First-principles data

PbCd4Te5 (space group #87) | PET-OMat-S (machine-learned potential) | E_f -0.30 eV atom⁻¹
Zr3Co8Zn (space group #8), neutral Co_Zr (next to 12 Co and 4 Zr), 36-atom supercell | DFT-PBEsol (remark: doubtful: it relaxed to a cell whose proportions differ from the given one's by over 8%) | DOS near EF (about ±0.4 eV) 1.270 states/eV per atom | spin polarization near EF -43.04 % | cell spin magnetic moment 19.12 Bohr magnetons | maximum spin magnetic moment on a single atom 1.476 Bohr magnetons
Hf3TiN4 (space group #65), neutral V_N (next to 5 Hf and 1 Ti), 32-atom supercell | DFT-PBEsol | DOS near EF (about ±0.4 eV) 0.362 states/eV per atom
MoCo4Pt (space group #216), Fe_Mo, 1-in-4 replacement | DFT-PBEsol | DOS near EF (about ±0.4 eV) 1.435 states/eV per atom | spin polarization near EF -47.25 % | cell spin magnetic moment 23.31 Bohr magnetons | maximum spin magnetic moment on a single atom 2.958 Bohr magnetons
RuB2 (space group Pmmn), Cu substituting for Ru, 1 in 8 | DFT (r2SCAN) | DOS near EF (about ±0.4 eV) 0.266 states/eV per atom
CeTi2O6 (space group P-31m), (11-20) surface, 7.6 Å film | DFT (r2SCAN) | E_vac − E_CBM 5.27 eV
M-type GdTaO4 (space group #15), Cr_Ta, 1-in-4 replacement | PBE0 (remark: doubtful) | computed largest eigenvalue gap in the neighborhood of the Fermi level 3.277 eV
InSbO3 (space group R-3), sheet, 2 layers | MS0 | harmonic mean of the directional hole effective masses 2.011 mₑ
NbMoRuC (space group P-6m2), (11-20) surface, 6.0 Å film | r2SCAN+D3(BJ)-ATM | work function Φ 4.05 eV
InGaSSe (space group #31) | DFT (r2SCAN) | computed largest eigenvalue gap in the neighborhood of the Fermi level 1.489 eV | computed HOMO-LUMO gap 1.489 eV
HgZnS2 (space group #115), P_S, 1-in-16 replacement | DFT (r2SCAN) | energy of substitution 1.93 eV
La3IrSn3Ge2 (space group P-62m) | DFT (r2SCAN) | computed band gap 0.00 eV
α-PbO2-type GeO2 (space group Pbcn), Be substituting for Ge, 1 in 16 | RS-DDH | computed largest eigenvalue gap in the neighborhood of the Fermi level 2.043 eV | cell spin magnetic moment 2 Bohr magnetons | maximum spin magnetic moment on a single atom 0.477 Bohr magnetons; vs experiment: undoped GeO2 (rutile, P42/mnm): band gap 4.68 eV
A-type Y2O3, Er_Y, 1-in-12 replacement | BEEF-vdW | cell spin magnetic moment 3 Bohr magnetons | maximum spin magnetic moment on a single atom 2.828 Bohr magnetons
Sr2PrSbO6 (space group #14), Rb_Sr, dopant: Rb, 25% | DFT-PBEsol | lattice parameter along the a axis 5.887 angstrom | unit cell dimension b 5.929 angstrom | c-axis length 10.18 angstrom | mean distance between the dopant and its 8 nearest neighbours 2.921 angstrom | relative change in mean atomic volume -0.171 %
Mo2Se3Te (space group #160), neutral Mo_Te, 24-atom supercell | r2SCAN+rVV10 | average nearest-neighbor outward relaxation at the defect site -0.087 angstrom | largest displacement of a host atom 0.094 angstrom
YbHg(110) surface (space group #221), 13.0 Å thick | DFT (r2SCAN) (remark: doubtful) | DOS near EF (about ±0.2 eV) 2.051 states/eV per atom
Ag4Cu3 (space group #166) | DFT (r2SCAN) | DOS near EF (about ±0.4 eV) 0.269 states/eV per atom
Zr2Ru3NiSi2Ge (space group #38) | DFT-PBEsol | polycrystalline transverse sound velocity 2.905 km s⁻¹ | Debye temperature (elastic) 395.3 K
Sn5Se6 (space group C2/m), (010) surface, 18.4 Å film | DFT (LDA) (remark: doubtful: it includes the strain energy of another functional's geometry) | E_surf 0.60 J/m²
Mg3ZnAl3 (space group P63/m), (10-10) surface, 13.7 Å film | DFT-PBEsol | computed band gap 0.00 eV
Ga2Te5 (space group #87), Pd_Ga, 1-in-8 replacement | DFT (r2SCAN) | lattice parameter along the a axis 8.055 angstrom | c-axis length 7.051 angstrom | mean distance between the dopant and its 4 nearest neighbours 2.626 angstrom | relative change in mean atomic volume -0.478 %
Ca2Ni3O8(110) surface (space group #12), 5.0 Å thick | r2SCAN+rVV10 | E_surf 1.37 J/m²
La2Pd2In (space group #127), neutral V_La, 30-atom supercell | vdW-DF | DOS near EF (about ±0.4 eV) 0.674 states/eV per atom
Ca2CrPO7 (space group #8), neutral F_i, 33-atom supercell | HISS (remark: doubtful) | computed largest eigenvalue gap in the neighborhood of the Fermi level 2.102 eV
ZrPt7Ge2(100) surface (space group #139), 8.0 Å thick | DFT-PBEsol | DOS near EF (about ±0.2 eV) 0.473 states/eV per atom
NbZnGa(100) surface (space group #129), 9.2 Å thick | WC | work function Φ 4.42 eV
Sr2NiPt3Si4 (space group #115) | DFT (r2SCAN) | lattice parameter along the a axis 4.241 angstrom | c-axis length 9.936 angstrom | theoretical density 8.654 g cm⁻³ | mean distance to the closest neighbouring atom 2.607 angstrom | mean nearest-neighbour (NN) distance of silicon for a coordination number of 4 2.447 angstrom
Nb2AsP (space group #7), neutral V_Nb (next to 4 As and 2 P), 32-atom supercell | DFT (r2SCAN) | computed HOMO-LUMO gap 0.000 eV
Hf4CN (space group I41md), O substituting for N, 1 in 6 | hybrid DFT (HSE06) (remark: doubtful: it includes the strain energy of another functional's geometry) | energy of substitution -1.45 eV
Mg3Cd3STe5 (space group P3m1), neutral S vacancy, 48-atom cell | hybrid DFT (HSE06) | computed largest eigenvalue gap in the neighborhood of the Fermi level 1.202 eV | computed HOMO-LUMO gap 1.202 eV
MgLa2Zn3Al4 (space group #115), neutral V_Zn (4-fold site), 30-atom supercell | hybrid DFT (HSE06) | DOS near EF (about ±0.4 eV) 0.342 states/eV per atom